First-principles data

Crystal; Case; Method; Remark; Result
M-phase (P21/c) ZrO2 (001) film with 6 layers of metal ions and vacuum on both sides; both in-plane lattice parameters strained by +1.5%, bare faces; HSE06 on r2SCAN+rVV10 geometries; not checked against measurements; "surface formation energy (mean of both faces, relative to the equally strained crystal) 1.50 J/m^2; total energy referenced to the zero-strain bulk monoclinic phase (space group P21/c) 457.7 meV per cation; parent-crystal energy at the film's strain, referenced to the bulk monoclinic P21/c phase at zero strain 25.3 meV per cation; absolute difference in E_vac between the top and bottom surfaces 0.00 eV"
CCCC adsorbed on Ni-terminated δ-Ni2Si(100) (axes b < a < c); -; optB88-vdW//rev-vdW-DF2; the same calculation in rev-vdW-DF2 missed its lab check; energy of formation from CH4(g) and H2(g) 7.93 eV